Simulation summary

PBEsol run on YMg3Te4 (space group Cmmm) finished: density of electronic states g(E) within roughly 0.2 eV on either side of the Fermi level = 0.366 states/eV per atom
PBEsol run on La2CaSe3 (space group P-3m1) finished: volume per atom = 26.7 A^3/atom
r²SCAN run on Au2Hf (space group I4/mmm) finished: cell length a = 3.550 Å, unit cell dimension c = 8.697 Å, theoretical density = 17.34 g/cc, average nearest-neighbour interatomic distance = 2.896 Å, minimum first-shell coordination distance d_min of Hf = 2.896 Å, maximum first-shell Hf–neighbour separation r_max = 2.900 Å [measured: a = 3.52 Å (MoSi2 type)]
rVV10 run on C2H8MgN2O4Te2 (space group P21/c), at 8 GPa finished: theoretical lowest direct bandgap = 2.069 eV
MACE-MPA-0 (machine-learned potential) run on LaTiNO2 (space group Pmma) finished: volume per atom = 12.5 A^3/atom
HISS run on Ag2Sn3GeAs6 (space group P1) finished: volume per atom = 26.2 A^3/atom
MACE-MPA-0 (machine-learned potential) run on BaSeP2O8 (space group C2/m) finished: volume per atom = 14.6 A^3/atom
PET-OMat-S (machine-learned potential) run on Zn3HgBeSe5 (space group C2), ordering with C2 symmetry, 50% of pairs unlike finished: Hill shear modulus = 26.11 GPa, E_Hill = 67.69 GPa, Γ-point frequency of the computational cell's topmost phonon branch = 474.5 1/cm, energy relative to the Imm2 ordering with 40% unlike pairs = 0.369 meV per atom, Poisson's ratio ν_H in the Hill approximation = 0.296, aggregate compressional wave velocity V_P = 3.994 km/s
PBEsol run on ScY2LaP4 (space group Imma), ordering with Imma symmetry, 46% of pairs unlike finished: volume per atom = 22.2 A^3/atom
optB88-vdW+SOC run on FeLiI4 (space group P2/m), magnetic moments reversed on every other (010) plane (remark: doubtful: it includes the strain energy of another functional's geometry) finished: total energy with respect to the ferromagnetically initialised solution = -75.55 meV per Fe atom
HSE06+D3(BJ) run on urea phase IV (CH4N2O), P = 2 GPa finished: theoretical VBM–CBM gap = 7.24 eV
PBEsol run on Sn2Pt5 (space group P4/mmm), +1% [110] uniaxial strain finished: density of electronic states g(E) within roughly 0.2 eV on either side of the Fermi level = 0.203 states/eV per atom, E_strain = 1.108 meV per atom, longitudinal stress in uniaxial tension (+) or compression (−) = 1.945 GPa